DFT results

compound  space group  case  theory  remark  result
HfZrO₄  Cmmm  Co_Zr, best-case growth conditions for incorporation, μ_Co = -1.77 eV and μ_Zr = -9.04 eV with the elemental standard states as zero  r2SCAN with HSE06 band edges  the host itself is unstable; the chemical potentials are unsure; not checked against measurements  formation energy at the VBM for charge state +2 1.04 eV; formation energy at the VBM for charge state +1 1.74 eV; formation energy at the VBM for charge state 0 2.46 eV; formation energy at the VBM for charge state -1 3.83 eV; formation energy at the VBM for charge state -2 5.90 eV; formation energy at the VBM for charge state -3 10.78 eV
t-ZrO₂  -  Se_O, best-case growth conditions for incorporation, μ_Se = -1.51 eV and μ_O = -4.72 eV with the elemental standard states as zero  r2SCAN with HSE06 band edges  an unsure finite-size correction; not checked against measurements  formation energy at the VBM for charge state +6 -10.96 eV
3C-SiC  -  Bᵢ, best-case growth conditions for incorporation, μ_B = -0.03 eV with the elemental standard state as zero  r2SCAN with HSE06 band edges + a hydrogenic model with r2SCAN's band mass  a lower state may be missing; not checked against measurements  formation energy at the VBM for charge state 0 6.38 eV